Formula; Symmetry; Case; Functional; Remark; Result
L12 PdAu3; Pm-3m, #221; -; GGA-PBEsol; -; "intraband plasma frequency ωp (isotropic average) 7.256 eV; mean ρ0 × λ over crystal directions 9.453 10⁻¹⁶ Ω m²; E − E(Pmm2) -28.59 meV per atom"
W2CuPt; P4/mmm; -; r2SCAN meta-GGA; -; "intraband plasma frequency ωp (isotropic average) 6.378 eV; intraband plasma frequency ωp (E ∥ ab) 6.597 eV; free-carrier plasma energy in the c direction 5.915 eV; mean ρ0 × λ over crystal directions 7.285 10⁻¹⁶ Ω m²; in-plane ρ0 × λ (⊥ c) 6.692 10⁻¹⁶ Ω m²; c-axis resistivity scaling figure of merit (ρ0λ) 8.853 10⁻¹⁶ Ω m²"
Ni2In; Fd-3m; -; GGA-PBEsol; -; "intraband plasma frequency ωp (isotropic average) 4.242 eV; mean ρ0 × λ over crystal directions 7.636 10⁻¹⁶ Ω m²; Poisson's ratio (Voigt–Reuss–Hill average) 0.394; longitudinal sound velocity vl (polycrystalline) 4.649 km/s; polycrystalline transverse sound velocity 1.941 km/s; Debye temperature (elastic) 275.0 K"
ScHfPtZn; P4mm; -; r2SCAN meta-GGA; -; "intraband plasma frequency ωp (isotropic average) 3.840 eV; intraband plasma frequency ωp (E ∥ ab) 4.242 eV; free-carrier plasma energy in the c direction 2.871 eV; mean ρ0 × λ over crystal directions 17.42 10⁻¹⁶ Ω m²; in-plane ρ0 × λ (⊥ c) 14.79 10⁻¹⁶ Ω m²; c-axis resistivity scaling figure of merit (ρ0λ) 27.07 10⁻¹⁶ Ω m²"
Ti2PtAu intermetallic; P4/mmm, #123; fixed Ti2PtPd cell; r2SCAN meta-GGA; doubtful; "intraband plasma frequency ωp (isotropic average) 5.587 eV; intraband plasma frequency ωp (E ∥ ab) 5.349 eV; free-carrier plasma energy in the c direction 6.035 eV; mean ρ0 × λ over crystal directions 8.119 10⁻¹⁶ Ω m²; in-plane ρ0 × λ (⊥ c) 8.411 10⁻¹⁶ Ω m²; c-axis resistivity scaling figure of merit (ρ0λ) 7.593 10⁻¹⁶ Ω m²"
AuAg4In; P3m1; -; GGA-PBEsol; -; "intraband plasma frequency ωp (isotropic average) 7.321 eV; intraband plasma frequency ωp (E ∥ ab) 7.321 eV; free-carrier plasma energy in the c direction 7.323 eV; mean ρ0 × λ over crystal directions 10.98 10⁻¹⁶ Ω m²; in-plane ρ0 × λ (⊥ c) 10.44 10⁻¹⁶ Ω m²; c-axis resistivity scaling figure of merit (ρ0λ) 12.24 10⁻¹⁶ Ω m²"
yttrium platinum nitride (Y2PtN2); I4/mmm, #139; -; GGA-PBEsol; doubtful; "intraband plasma frequency ωp (isotropic average) 1.948 eV; intraband plasma frequency ωp (E ∥ ab) 1.922 eV; free-carrier plasma energy in the c direction 2.000 eV; mean ρ0 × λ over crystal directions 52.77 10⁻¹⁶ Ω m²; c-axis resistivity scaling figure of merit (ρ0λ) 55.46 10⁻¹⁶ Ω m²"
Pt4GaSn intermetallic; P4/mmm, #123; -; r2SCAN meta-GGA; -; "intraband plasma frequency ωp (isotropic average) 7.621 eV; intraband plasma frequency ωp (E ∥ ab) 7.488 eV; free-carrier plasma energy in the c direction 7.879 eV; mean ρ0 × λ over crystal directions 9.550 10⁻¹⁶ Ω m²; in-plane ρ0 × λ (⊥ c) 9.706 10⁻¹⁶ Ω m²; c-axis resistivity scaling figure of merit (ρ0λ) 9.252 10⁻¹⁶ Ω m²"
TiMo2 intermetallic; Fd-3m, #227; -; GGA-PBEsol; -; "intraband plasma frequency ωp (isotropic average) 4.943 eV; mean ρ0 × λ over crystal directions 11.59 10⁻¹⁶ Ω m²; Poisson's ratio (Voigt–Reuss–Hill average) 0.351; longitudinal sound velocity vl (polycrystalline) 6.121 km/s; polycrystalline transverse sound velocity 2.933 km/s; Debye temperature (elastic) 386.3 K"
In3NAsSb; P3m1, #156; uniaxially strained by +0.5% along [1-100]; GGA-PBEsol; doubtful; intraband plasma frequency ωp (isotropic average) 2.093 eV
BaPt5 intermetallic; P6/mmm, #191; -; r2SCAN meta-GGA; -; "intraband plasma frequency ωp (isotropic average) 4.319 eV; intraband plasma frequency ωp (E ∥ ab) 3.998 eV; free-carrier plasma energy in the c direction 4.899 eV; mean ρ0 × λ over crystal directions 14.40 10⁻¹⁶ Ω m²; in-plane ρ0 × λ (⊥ c) 17.18 10⁻¹⁶ Ω m²; c-axis resistivity scaling figure of merit (ρ0λ) 10.88 10⁻¹⁶ Ω m²"
barium silicide (BaSi2); P63mc, #186; -; r2SCAN meta-GGA; doubtful: two programs disagree under PBEsol; intraband plasma frequency ωp (isotropic average) 1.742 eV